| formula | symmetry | system | method | remark | result |
|---|---|---|---|---|---|
| reaction Ru(EtCp)2* → Ru(cyclo[C(CHCH3)CHCHCHCH])(EtCp)* + H* on Ru(0001) precovered with 0.6 (EtCp) per nm² | - | slab cell with a surface area of 1.59 nm² | r²SCAN+rVV10//rev-vdW-DF2 | the same calculation in rev-vdW-DF2 missed its lab check on clean surfaces' barriers; any barrier to entering the layer is left out | apparent activation barrier, referenced to the gas-phase reactant -1.15 eV |
| reaction Ir(chd)* → Ir(cyclo[CH2CHCHCHCHCH])* + H* on Ir(211) | - | chd: 1,3-cyclohexadiene | harmonic transition-state theory on rev-vdW-DF2 | this method missed its lab check on barriers; the barrier may be far too high, as the path may not begin at the reactant's lowest pose | log10(k1/s⁻¹), forward step, T = 200 °C 6.3; log10(k1/s⁻¹), forward step, T = 300 °C 7.5; log10(k1/s⁻¹), forward step, T = 400 °C 8.4; log10 of the reverse rate coefficient in s⁻¹ per surface site at 300 °C, for unit coverages of the reacting species 1.5 |
| HfZrO4 | Pc | Pd migration by the interstitial mechanism, an ordered alloy, path: the lowest for long-range travel along one line, charge +2 | r2SCAN meta-GGA | a rival form or path lies close; not checked against measurements | lowest principal value of the elastic dipole difference, saddle point minus orientation-averaged ground state (positive = expansive) -10.6 eV; second-largest eigenvalue of the migration dipole tensor P_sad − ⟨Pgs⟩, ground state averaged over its orientations, positive sign for dilation 5.8 eV; max. principal value of the migration dipole tensor, transition state minus orientational average of the ground state (> 0 for expansion) 25.8 eV |
| polar orthorhombic (Pca21) HfO2 with N on 3.12% of the anion sites and F on 3.12% of the anion sites | - | no external stress, supercell composition Hf32O60N2F2 | DFT-LDA | not checked against measurements | average high-frequency dielectric constant ε∞ 5.19 |
| C–O bond scission of adsorbed CO to C* and O* on Rh(211) | - | - | rev-vdW-DF2 | this method missed its lab check | barrier height from the adsorbed reactant to the transition state 1.70 eV; apparent activation barrier, referenced to the gas-phase reactant -0.47 eV |
| amorphous InGaZnO4 with 6.9 OH per nm² | - | surface O atom (bonded to Zn and Ga, and to Zr of the adsorbate; 0.6 Å below the adsorbate-free surface's top heavy atom) beside reacted Zr(NMe2)4 (turned into C8H25N4Zr (with H from the slab, on Ga and O)), coverage 0.86 per nm² | HSE06 ΔSCF on r²SCAN+rVV10 geometries | its lab check passed, but had no case like this; one small patch, and a learned potential made the glass; the surface is metastable, as it has a lower form; other products may be lower | EB(O 1s) (adsorbate-free surface E_vac = 0, calibrated to one experimental line) 534.46 eV; ΔBE(O 1s) vs. the substrate peak -0.07 eV |
| single gas-phase pair of neutral Ni and Sb atoms | - | antimony projectile, nickel target at rest, energies in the laboratory system, classical scattering by the repulsive branch of the lowest state identified | scalar-relativistic r²SCAN | not checked against measurements | nuclear contribution to the stopping cross section at 307 eV 582 eV Å²; nuclear contribution to the stopping cross section at 922 eV 1130 eV Å²; nuclear contribution to the stopping cross section at 3075 eV 2040 eV Å²; nuclear contribution to the stopping cross section at 9224 eV 3260 eV Å² |
| amorphous gallium-zinc oxide (5:1 Ga:Zn) | - | Ga atom (bonded to 5 O; to 4 O without the defect; 2.30 Å from the defect) at interstitial H (charge -1; as a hydroxyl; nearest metals Ga at 2.3 Å, Ga at 2.4 Å, Ga at 2.4 Å, Ga at 2.9 Å and Ga at 3.0 Å) | LAK on r²SCAN geometries | such values missed their lab check; a learned potential made the glass; metals trap two of the electrons, and in HSE06 such forms are almost never as stable as charge +1 | NQCC C_Q for Ga-71 12.5 MHz |
| wurtzite AlN | P63mc | Ca on Al's site, charge -1, no free-carrier scattering, 1e20 defects/cm³ | HSE06 (partly with r²SCAN force constants) + T-matrix and Boltzmann transport | the same calculation in r2SCAN missed its lab check on dopants that give free carriers; the defect's scattering is probably a little low | mean phonon-defect scattering rate τ⁻¹ at 2 THz from the force-constant perturbation VK alone 0.72 ns⁻¹; mean phonon-defect scattering rate τ⁻¹ at 3 THz from the force-constant perturbation VK alone 4.8 ns⁻¹; mean phonon-defect scattering rate τ⁻¹ at 4 THz from the force-constant perturbation VK alone 29 ns⁻¹; mean phonon-defect scattering rate τ⁻¹ at 6 THz from the force-constant perturbation VK alone 200 ns⁻¹; mean phonon-defect scattering rate τ⁻¹ at 8 THz from the force-constant perturbation VK alone 89 ns⁻¹; mean phonon-defect scattering rate τ⁻¹ at 12 THz from the force-constant perturbation VK alone 39 ns⁻¹ |
| the reaction 3/2 NiAl(s) + Ni(CH2CHCH2)Cp(g) → 1/2 Ni5Al3(s) + 11/2 C(s) + 5/2 CH4(g) | - | - | rev-vdW-DF2 | this method missed its lab check, putting depositions too far uphill | reaction energy from total electronic energies -4.69 eV; reaction free energy at 200 °C with each gas at 1 bar -5.39 eV; reaction free energy at 300 °C with each gas at 1 bar -5.53 eV; reaction free energy at 400 °C with each gas at 1 bar -5.65 eV |
| clean GaN(10-10) | - | etch step *NH2 + *NH → *N + NH3(g) (NH3 forming from NH2 and a neighbouring NH; once the site has reacted with 3 HF), A_cell = 0.99 nm² | rev-vdW-DF2//r²SCAN+rVV10 | not checked against measurements; the initial surface may have a lower form | energy barrier 2.93 eV; reverse activation barrier with respect to the adsorbed final state 0.62 eV |
| Si2CN4 | Aea2 | interstitial Al | HSE06 hybrid DFT | a lower state may be missing; the host's gap may be too narrow; this method missed its lab check | (+3/+1) defect level above the top of the valence band 2.05 eV; (+3/+1) defect level below the bottom of the conduction band 3.76 eV; (+1/0) defect level above the top of the valence band 2.69 eV; (+1/0) defect level below the bottom of the conduction band 3.12 eV; (0/-1) defect level above the top of the valence band 3.22 eV; (0/-1) defect level below the bottom of the conduction band 2.59 eV |
| amorphous HfO2 surface bearing 6.7 OH groups per nm² | - | reaction O-H* + Hf(OtBu)4 → O-Hf(OtBu)3* + tBuOH (Hf(OtBu)4 = tetrakis(tert-butoxo)hafnium) at a full inhibitor layer of acetic acid (bound by AcOH + OH* → C2H3O2* + H2O; 6.7 per nm²), less one molecule per cell,, 1.19 nm² supercell, gas pressure 10 Pa | transition-state theory on optB88-vdW//r²SCAN+rVV10 | not checked against measurements; a higher saddle may lie on the way; a surface atom is drawn up, over an unknown barrier; an unconfirmed saddle; one patch of a glass that a learned potential made; with estimated vibrations | log10(k_−1/s⁻¹) for the reverse step at 250 °C 9.5; log10 of the reactive sticking coefficient at 250 °C -8.1 |
| amorphous SiO2 with a methylated surface, used as a model of SiOCH, having 2.8 Si-CH3 and 1.4 OH per square nanometer | - | reaction O-H* + HBpin → O-B(pin)* + H2 (HBpin = pinacolborane), in-plane cell area 1.45 nm² | HSE06-D3(BJ)//r²SCAN+rVV10 | not checked against measurements; one patch of a glass that a learned potential made; the slab may have a lower form | reaction energy from the separated reactants to the adsorbed products -1.33 eV; energy of the separated products relative to the separated reactants -1.22 eV; energy required to desorb the gaseous product 0.10 eV |
| an O vacancy near the interface of amorphous HfO2 on amorphous In2O3 | - | 6.5 Å into the amorphous In2O3 from interface 2, at a site bonded to 4 In, Fermi level at the VBM of amorphous In2O3, against O2 molecules | HSE06 hybrid DFT | one site in one model; not converged with the cell's size; a lower structure may be missing; not checked against measurements | formation energy for a defect charge of +2 -1.44 eV |
| gaseous Se(SiH3)2 | - | name: bis(silyl)selenium | ωB97M-V//ωB97X-D3(BJ) | - | Se 4p contribution to the hole orbital after ionisation without geometry relaxation 87 %; H 1s contribution to the hole orbital after ionisation without geometry relaxation 12 %; RMS radius of the orbital vacated by vertical ionization 1.7 Å |
| gas-phase fragmentation reaction [CH2FCF3]⁺ → [CH2F]⁺ + CF3 | - | parent molecule: 1,1,1,2-tetrafluoroethane | ωB97M-V//ωB97X-D3(BJ) | not checked against measurements | dissociation energy (T = 0 K) 1.23 eV |
| Pca2₁ ZrO2 with 6.25% Al on cation sites, compensated by vacancies on 1.56% of O sites | - | (001) film, -3% biaxial strain, Zr30Al2O63 SQS cell, homogeneous polarization switching via Pbcm with O crossing the cation planes | r²SCAN+rVV10 | this method missed its lab check; real films switch at far lower fields | intrinsic switching field from the maximum slope of the energy path, forward 14.5 MV/cm; intrinsic Ec from the steepest slope of the path (backward) 10.4 MV/cm |
| a single Cu adatom on Si(111), with one H on each top Si atom | - | - | r²SCAN+rVV10 | the adatom is metastable, as it's lower once it enters or rearranges the surface | distance to the closest H atom at the energetically most favorable site 1.74 Å; adatom z coordinate at its ground-state site, with the clean surface's topmost atom at z = 0 -0.33 Å; Bader charge q in the most favorable site 0.37 e; adatom local spin magnetic moment, magnitude, by Hirshfeld analysis at the energetically most favorable site 0.03 μ_B |
| cubic BN | - | Y_B defect, with 1 × 10²⁰ cm⁻³ of charge-neutral defects | HSE06 (partly with r²SCAN force constants) + T-matrix and Boltzmann transport | the same calculation in r2SCAN missed its lab check; from a small supercell, whose images affect the defect strongly | phonon heat conductivity at a temperature of 200 K 345 W/(m K); phonon heat conductivity at a temperature of 400 K 273 W/(m K); phonon heat conductivity at a temperature of 600 K 245 W/(m K) |
| Sn in place of one Mo atom 5.0 Å below the Si-terminated tetragonal MoSi2(112) surface | - | - | RPBE on rescaled rev-vdW-DF2 geometries | the same calculation in rev-vdW-DF2 missed its lab check on pure metals | substitutional energy of Sn at the Mo site (reference states: crystalline α-Sn and Mo) 4.97 eV |
| the reaction Cu(cyclo[CCHCHCHCH])(P(CH3)3)* → Cu(P(CH3)3)* + cyclo[CCHCHCHCH]* on Cu(111) | - | - | r²SCAN+rVV10//rev-vdW-DF2 | the same calculation in rev-vdW-DF2 missed its lab check; the top lies below the separated reactants or products | barrier height from the adsorbed reactant to the transition state 0.81 eV |
| O vacancy close to the interface between Al2O3 and 4H-SiC(0001) | - | 4.3 Å into the amorphous Al2O3 from interface 2, the C face, (000-1), of 4H-SiC against Al2O3, at a site bonded to 3 Al, Fermi level at the VBM of 4H-SiC, against O2 molecules | HISS | one site in one model; not converged with the cell's size; a lower structure may be missing; not checked against measurements | formation energy for a defect charge of +2 2.14 eV |
| W substituting for one Al atom in the outermost atomic layer of Al-terminated Al3Ti(110) | - | - | r²SCAN+rVV10 on rescaled rev-vdW-DF2 geometries | the same calculation in rev-vdW-DF2 missed its lab check on pure metals | substitutional formation energy E_form (W supplied by solid tungsten, Al removed to solid aluminum) 2.70 eV; energy change on moving the impurity to this site from an equivalent site 5.4 Å below the surface 1.11 eV |
| amorphous In-Ga-Zn-O (In:Ga:Zn = 1:4:1) | - | O vacancy holding one H (charge +1) | r2SCAN meta-GGA | not checked against measurements; a learned potential made the glass; without the cell's charged background, about 0.2 eV higher per unit of positive charge; with the core hole its sign may differ; some sites include a lasting rearrangement of the glass | O 1s core-level shift ΔEB in the initial-state approximation, averaged over all O within 4 Å of the defect and referenced to those atoms without the defect (mean value for 6 sites) 0.12 eV; minimum over 6 defect sites of the mean initial-state O 1s core-level binding-energy shift of O atoms within 4 Å of the defect, relative to the same atoms without the defect -0.03 eV; initial-state O 1s core-level shift (CLS) in binding energy, averaged over O within a 4 Å radius of the defect versus the same atoms in the pristine host, highest among 6 defect sites 0.22 eV |
| gas-phase reaction Al(dmap)3 + H2O → Al(OH)(dmap)2 + Hdmap | - | dmap: 1-dimethylamino-2-propoxo | PBE0-D3(BJ) | not checked against measurements | molar enthalpy of reaction, Δ_rH_m, at 298 K -3.8 kJ mol⁻¹; reaction entropy at 298 K and 1 bar 51 J/(mol K) |
| an isolated pair of neutral Ti and Kr atoms | - | lowest electronic state found, relative to the separate atoms | scalar-relativistic MP2 | not checked against measurements | E_int at R = 2.6 Å 0.621 eV; E_int at R = 2.8 Å 0.403 eV; E_int at R = 3 Å 0.259 eV |
| the gas-phase dissociative electron attachment e⁻ + MgMe(NH2) → MgMe + NH2⁻ | - | - | PBE0-D3(BJ)//ωB97X-D3(BJ) | not checked against measurements | thermochemical threshold at 0 K 2.85 eV |
| B2Zr | No. 191 | migration of the W interstitial | HSE06 on r²SCAN geometries | not checked against measurements; a lower path may be missing; a hybrid on so coarse a k-mesh is unreliable in a metal | Em in the (001) plane 2.31 eV |
| the gas-phase dissociative electron attachment e⁻ + CMe2 → CMe⁻ + CH3 | - | - | r²SCAN-D4//ωB97X-D3(BJ) | not checked against measurements; a ground state's spin is unsure | thermochemical threshold at 0 K 2.61 eV |
| Ca-doped rocksalt ZnO with 4.17% of the cation sites substituted | - | zero stress, one Zn46Ca2O48 special quasirandom structure (SQS) | DFT-LDA | not checked against measurements | unit-cell parameter a 4.233 Å |
| ZrO2 in the tetragonal P42/nmc structure with B replacing 6.25% of the cations, charge-balanced by vacancies on 1.56% of the O sites | - | zero stress, one Zr30B2O63 special quasirandom structure (SQS) | r²SCAN+rVV10 | not checked against measurements; the tetragonal cell is distorted, and is tetragonal only on average | shortest cell edge in the pseudocubic setting 5.092 Å; intermediate pseudocubic lattice parameter 5.094 Å; maximum pseudocubic lattice parameter 5.177 Å |